Calculated properties

cristobalite-like germanium(IV) selenide (I-42d, tetragonal), point defect As_Se by DD-RSH-CAM → nearest-neighbour As–Ge distance, charge state +1 2.49 Å, off-center displacement of As (charge state +1) 0.72 Å, nearest-neighbour As–Ge distance, charge state 0 2.43 Å, off-center displacement of As (charge state 0) 0.24 Å, nearest-neighbour As–Ge distance, charge state -1 2.34 Å, off-center displacement of As (charge state -1) 0.20 Å
Ge (germanium), N_Ge-Va_Ge, spin magnetic moments of 0 and 1 μB in charge states -1 and -2, respectively by HSE06 (remark: the spin is unsure; other motions may carry the capture; depends on the cell's size; such barriers missed their lab check, and real ones can be far lower) → Marcus barrier for hole capture in charge state -2 0.33 eV
non-crystalline In-Ga oxide of metal composition In:Ga = 1:2, O atom (of a hydroxyl; neighbours Ga at 1.92 Å (which has 5 O), Ga at 2.04 Å (5 O); H at 0.973 Å; 0.97 Å from the defect) at interstitial H (charge +1; as a hydroxyl; nearest metals Ga at 2.4 Å, Ga at 2.4 Å, Ga at 2.7 Å, Ga at 2.8 Å and Ga at 3.0 Å) by LAK on r2SCAN geometries (remark: such values missed their lab check; a learned potential made the glass; includes a lasting rearrangement of the glass) → ¹⁷O C_Q -6.29 MHz, quadrupolar asymmetry parameter η_Q 0.54
reaction chain-C6* → CCCCC* + C* on Si-terminated PtSi(011) (axes b < a < c), chain-C6: a chain of bare carbon atoms by harmonic transition-state theory on r2SCAN+rVV10//rev-vdW-DF2 (remark: the same calculation in rev-vdW-DF2 missed its lab check on barriers) → log10(k_f/s⁻¹) at 200 °C -15.2, log10(k_f/s⁻¹) at 300 °C -10.4, log10(k_f/s⁻¹) at 400 °C -7.1, log10 of the site-normalized backward rate constant in s⁻¹ at unit coverages, 300 °C 3.2
gas-phase dissociation AsCl2(SMe) → AsCl(SMe) + Cl by ωB97M-V//ωB97X-D3(BJ) (remark: not checked against measurements) → 0 K bond dissociation energy 3.20 eV
clean ruthenium (0001) surface, reaction [CH3O3S]* + HfCp(NMe2)3 → NMe2* + [CH3O3S]Hf(C5H5)(NMe2)2* (HfCp(NMe2)3 = (cyclopentadienyl)tris(dimethylamido)hafnium) at a full inhibitor layer of methanesulfonic acid (bound by MeSO3H → CH3SO3* + ½ H2; 5.7 per nm²), less one molecule per cell,, A = 1.57 nm², P = 10 Pa by transition-state theory on rev-vdW-DF2//r2SCAN+rVV10 (remark: not checked against measurements; from a constrained structure, not a true saddle; the final products' energy is unknown; with estimated vibrations) → log10 of the site-normalized net reaction rate in s⁻¹ at 150 °C, with competing channels neglected -36.9, log10 of the site-normalized net reaction rate in s⁻¹ at 250 °C, with competing channels neglected -31.2, log10 of the site-normalized net reaction rate in s⁻¹ at 350 °C, with competing channels neglected -27.3
anatase titania, point defect As_i by r2SCAN → nearest-neighbour As–O distance, charge state +5 1.72 Å, nearest-neighbour As–O distance, charge state +3 1.81 Å
breaking of the Si-N bond in a cluster model of SiCN, Si(CH3)(NH2)2-NHSiH3, on reaction with F⁻ in the aqueous phase, 3 additional explicit H₂O, etchant at 1 mol L⁻¹, associative reaction path by r2SCAN-D4/SMD//B3LYP-D4 (remark: this method missed its lab check; the change with temperature is unreliable; ωB97M-V's Si-N barriers are far below those from measured etch rates) → per-bond log10 TST rate (rate in s⁻¹) for 1 M etchant at T = 80 °C 0.0
gaseous GaCl2(OH2), name: aquadichlorogallium by ωB97M-V//ωB97X-D3(BJ) → Ga-centred 4s character of the orbital holding the additional electron in the fragmented anion 43 %, Cl-centred 3p character of the orbital holding the additional electron in the fragmented anion 39 %, Ga-centred 4p character of the orbital holding the additional electron in the fragmented anion 14 %, ⟨r²⟩^(1/2) of the extra electron's orbital in the dissociated anion 2.1 Å
Ta_4 on clean MgO(100), best structure from the search, no reaction with the substrate by HSE06+D3(BJ)//r2SCAN+rVV10 (remark: the same calculation in r2SCAN+rVV10 missed its lab check) → cluster binding energy per atom vs. separated adatoms on the surface (positive = bound) 2.86 eV, cluster binding energy per atom with respect to atoms in vacuum (> 0 if bound) 4.97 eV, fragmentation energy, N → 2 + 2 atoms, both fragments adsorbed 4.49 eV
the gas-phase dissociative ionization e⁻ + Ru(CO)(N2) → Ru(N2)⁺ + CO + 2 e⁻ by r2SCAN-D4//ωB97X-D3(BJ) (remark: not checked against measurements) → E_th (thermochemical, 0 K) 10.01 eV
corundum (aluminium oxide), point defect Se_O, uncharged defects at 1E20/cm3, mean over crystal directions by r2SCAN + T-matrix and Boltzmann transport (remark: this method missed its lab check) → lattice thermal conductivity reduction at room temperature 29 %, 300 K thermal resistivity rise due to defects 10 m K/kW
Si (elemental silicon), point defect Ca_i, charge +1, spin 1/2, about C3v symmetry, nucleus: Si with 4 Si at 2.34 to 2.49 Å and 1 Ca at 2.81 Å, 2.81 Å from the atom with the most spin, mean of 3 alike by HSE06 (remark: probably depends on the cell's size; the isotropic part lacks core polarization) → ²⁹Si principal hyperfine coupling constant (smallest in magnitude) 0.92 MHz, intermediate-magnitude principal value of the ²⁹Si hyperfine tensor 4.06 MHz, largest-magnitude principal component of A(²⁹Si) 4.40 MHz
clean NiSi(010) (Pnma setting, b the shortest axis), reaction [C4H9S]* + HfCl4 → Cl* + [C4H9S]HfCl3* at a full inhibitor layer of butanethiol (bound by BuSH → C4H9S* + H*; 4.4 per nm²), A = 1.13 nm², P = 10 Pa by transition-state theory on r2SCAN+rVV10 (remark: not checked against measurements; other bonds change too; the product can fall back, so it assumes a further step that takes 1 s; the slab has a lower form; with estimated vibrations) → log10 of the site-normalized net reaction rate in s⁻¹ at 150 °C, with competing channels neglected -3.5, log10 of the site-normalized net reaction rate in s⁻¹ at 250 °C, with competing channels neglected -5.3, log10 of the site-normalized net reaction rate in s⁻¹ at 350 °C, with competing channels neglected -6.6
TiN(001)/a-HfO2/TiN(001) stack with 5.2 extra O atoms per nm², N atom (bonded to 1 N at 1.38 Å and 3 Ti at 2.10 to 2.25 Å; bonded to the added N; in the electrode's outer plane) at interstitial N (1.2 Å outside the electrode's outer plane) in a stack by r2SCAN (remark: one small model of the interface; the stack has a lower, rebuilt form; includes a wider rearrangement of the stack) → ground-state Bader charge of N -1.06 e
amorphous In-Ga-Zn-O (In:Ga:Zn = 1:1:4), O atom (bonded to 1 In, 1 Ga and 2 Zn; 2.94 Å from the defect) at an O vacancy holding two H (charge 0; as two H on metals; the missing O was bonded to 1 Ga and 2 Zn; nearest metals Zn at 1.8 Å, Zn at 1.9 Å, Ga at 2.4 Å, Zn at 3.3 Å and Ga at 3.3 Å) by LAK on r2SCAN geometries (remark: such values missed their lab check; a learned potential made the glass) → ¹⁷O C_Q -3.44 MHz